{"compound": "low-density amorphous InGaZnO₄ (4.75 g/cm³)", "system": "In atom (neighbours O at 2.08, 2.10, 2.11 and 2.38 Å; nearest metal Ga at 3.04 Å; 1.92 Å from the defect) at an O vacancy (charge +1; the missing O was bonded to 1 In and 1 Ga; nearest metals Ga at 1.9 Å, In at 1.9 Å, In at 3.2 Å, Zn at 3.5 Å and Zn at 3.9 Å)", "method": "HSE06 on r2SCAN geometries", "remark": "not checked against measurements; a learned potential made the glass; this method's Ga and In couplings were 30 to 70% too small in two measured radicals; the isotropic part lacks core polarization; this form is never the stable one in HSE06", "¹¹⁵In Fermi contact hyperfine coupling [MHz]": 1646, "smallest-magnitude principal value of the ¹¹⁵In hyperfine tensor [MHz]": 1567, "¹¹⁵In hyperfine interaction along the principal axis of second-strongest coupling [MHz]": 1571, "¹¹⁵In HFCC (largest-magnitude principal component) [MHz]": 1801}